Computed values

When CaO₃ in No. 41 is calculated with r2SCAN+U+rVV10, the magnetic moment is 0.00 μ_B/atom.
We ran r2SCAN+rVV10 on cesium tungstate in No. 62 and found that its magnetic moment is 0.00 μ_B/atom.
We ran r2SCAN+rVV10 on As₂SeS₂ in No. 14 and found that its magnetic moment is 0.00 μ_B/atom.
When CeMg(PO₄)₂ in No. 119 is calculated with r2SCAN+rVV10, the magnetic moment is 0.00 μ_B/atom.
When Sc₂SiTe in No. 166 is calculated with HSE, the magnetic moment is 0.00 μ_B/atom.
We ran HSE on KBe4P3 in P4/mmm and found that its magnetic moment is 0.00 μ_B/atom.
We ran r²SCAN on V5Mo in P-3m1 and found that its magnetic moment is 0.00 μ_B/atom.
We ran r2SCAN+U on CrSb₃(PO₄)₆ in No. 146 (remark: the magnetic order is undecided) and found that its magnetic moment is 0.09 μ_B/atom.
We ran r²SCAN on Li₂CuSn in No. 225 and found that its magnetic moment is 0.00 μ_B/atom.
We ran HSE on SrZn₂P₂ in No. 164 and found that its magnetic moment is 0.00 μ_B/atom.
We ran GGA-PBEsol on Y₂Zr₂N₃ in No. 166 (remark: the magnetic order is undecided) and found that its magnetic moment is 0.05 μ_B/atom.
When Sc₃Ir₂In₃ in No. 189 is calculated with r²SCAN, the magnetic moment is 0.00 μ_B/atom.
We ran r²SCAN on Cd₂ZnSe₂S in No. 44 and found that its magnetic moment is 0.00 μ_B/atom.
When Th5As4Se in Immm is calculated with r²SCAN, the magnetic moment is 0.00 μ_B/atom.
We ran r²SCAN on PbBeGeO4 in Cm and found that its magnetic moment is 0.00 μ_B/atom.
We ran GGA-PBEsol on ZrTa₅C₅ in No. 12 and found that its magnetic moment is 0.00 μ_B/atom.
We ran r²SCAN on Mn₄GaAl₅ in No. 123 and found that its magnetic moment is 0.00 μ_B/atom.
When melilite-type K₂CoV₂O₇ is calculated with r2SCAN+U (remark: the magnetic order is undecided), the magnetic moment is 0.25 μ_B/atom.
We ran r²SCAN on Th3In2C in Cmmm and found that its magnetic moment is 0.00 μ_B/atom.
We ran r²SCAN on La₄ZrN₄ in No. 166 and found that its magnetic moment is 0.00 μ_B/atom.
When zirconium silicon telluride in No. 129 is calculated with r2SCAN+D4, the magnetic moment is 0.00 μ_B/atom.
We ran r²SCAN on calcium tellurite in No. 4 and found that its magnetic moment is 0.00 μ_B/atom.
When CaBi₂O₄ in No. 12 is calculated with r2SCAN+rVV10, the magnetic moment is 0.00 μ_B/atom.
We ran r²SCAN on Cu₂MgGeSeS₃ in No. 8 and found that its magnetic moment is 0.00 μ_B/atom.
We ran r²SCAN on ZrFe₃Si₂ in No. 59 and found that its magnetic moment is 0.90 μ_B/atom.
When LaTa7O19 in P-6c2 is calculated with r2SCANh, the magnetic moment is 0.00 μ_B/atom.
We ran HSE on KAsTeO6 in P312 and found that its magnetic moment is 0.00 μ_B/atom.
When Rh₄Sn₃As in No. 6 is calculated with r²SCAN, the magnetic moment is 0.00 μ_B/atom.
When HoTiSi in No. 129 is calculated with r²SCAN (remark: 4f moments left out), the magnetic moment is 0.16 μ_B/atom.
We ran r2SCAN+rVV10 on Al4Sb3As in I-42m and found that its magnetic moment is 0.00 μ_B/atom.
When TiNbAlC in No. 186 is calculated with r²SCAN, the magnetic moment is 0.00 μ_B/atom.
When uranium dinitride in No. 225 is calculated with r²SCAN, the magnetic moment is 0.00 μ_B/atom.